Calculated properties

According to r2SCAN, orthorhombic RuPdBaSiGe (#21) (periodic 2/2 multilayer) has a reflectance at 589 nm of 43.75 %, a real part of the complex refractive index at 589 nm of 2.784, a k at 589 nm of 2.340, a real part of the complex refractive index at 193 nm of 1.736 and a k at 193 nm of 1.524. According to PBEsol, trigonal BiSnIn₄Au₄ (#156) (periodic 1/1 multilayer) has a calculated Eg of 0.00 eV. At the LDA level, Al2SbAs (P-3m1) (2 + 2 superlattice) shows a DOS within ~0.4 eV of EF of 0.349 states/eV per atom. According to PBEsol, BaSrO4 (C2/m) (1 + 1 superlattice) has a formation energy of -1.97 eV atom⁻¹. According to SG4, tetragonal ordered ZrNbAl₀.₅Ga₀.₅ (#129) (periodic 2/2 multilayer) has a formation energy of -0.39 eV atom⁻¹. According to r2SCAN, tetragonal VNbC₂ (#123) (periodic 1/1 multilayer) has a DOS within ~0.4 eV of EF of 0.504 states/eV per atom. According to optB88-vdW, tetragonal PtIrCo₂Zr₈ (#89) (periodic 1/1 multilayer) has a DOS within ~0.4 eV of EF of 1.233 states/eV per atom. At the r2SCAN level, tetragonal ordered TiFe₂Al₀.₅Ga₀.₅ (#123) (periodic 1/1 multilayer) shows a formation energy of -0.14 eV atom⁻¹.